Computed values

Q: What does DFT (LDA) give for ZnMgSeTe (R3m, no. 160)?
A: The hole conductivity effective mass (directional harmonic mean) is 0.238 m_0.

Task: estimate the CHGNet 0.3.0 (machine-learned potential) result for ZnHfO3 (R3c) (-0.75% uniaxial strain along [1-100]).
Answer: V/N 11.8 Å^3/atom

Q: What does DFT (r2SCAN) give for ScPS (P4/nmm, no. 129) (remark: doubtful)?
A: The lowest zone-centre optic mode frequency (negative when imaginary) is -325.8 cm-1.

Q: What does hybrid DFT (HSE06) give for K2GeBr4 (C2/m, no. 12) (at the lattice parameters of K2SnBr4) (remark: without LO-TO splitting)?
A: The highest phonon wavenumber at q = 0 (without LO–TO splitting) is 141 cm-1.

Task: estimate the DFT (r2SCAN) result for HfCdN2 (P3m1, no. 156).
Answer: conduction-band effective mass 0.23 m_0

Task: estimate the DFT (r2SCAN) result for Cd2MgAsClI2 (Pm, no. 6) (remark: without LO-TO splitting).
Answer: highest phonon wavenumber at q = 0 (without LO–TO splitting) 301 cm-1

Task: estimate the DFT (PBEsol) result for YBaB2O6 (R-3, no. 148) (at the lattice parameters of BaScB2O6).
Answer: D(E) averaged from about 0.2 eV below to about 0.2 eV above EF 0.794 states/eV per atom

Task: estimate the hybrid DFT (HSE06) result for SnMg4Te5 (Immm, no. 71).
Answer: V/N 27.4 Å^3/atom

Task: estimate the DFT (r2SCAN) result for MoNbAs2 (P3m1, no. 156).
Answer: formation energy per atom -0.49 eV/atom

Task: estimate the WC result for Pd2Cl5F3 (Cm, no. 8) (biaxial ε∥ = -1.2%, (001) plane).
Answer: energy relative to the unstrained structure 1.195 meV atom⁻¹ and mean in-plane normal stress in the tension-positive convention -0.878 GPa

Task: estimate the rVV10 result for CoNiS2 (P-4m2, no. 115) (uniaxially strained by +0.5% along [100]).
Answer: D(E) averaged from about 0.4 eV below to about 0.4 eV above EF 1.011 states/eV per atom, frequency of the highest optical mode at Γ in the computed cell 320.6 cm-1, maximum local spin moment 1.311 μ_B, energy relative to the unstrained structure 0.182 meV atom⁻¹ and uniaxial stress σ (positive in tension) 0.478 GPa

Task: estimate the DFT (PBEsol) result for SnPt2Sc (P4/mmm, no. 123).
Answer: D(E) averaged from about 0.2 eV below to about 0.2 eV above EF 0.505 states/eV per atom, average Fermi velocity 5.262 10⁵ m/s, second-order elastic constant C11 207.8 GPa, second-order elastic constant C12 103.3 GPa, second-order elastic constant C13 153.8 GPa and second-order elastic constant C33 208.3 GPa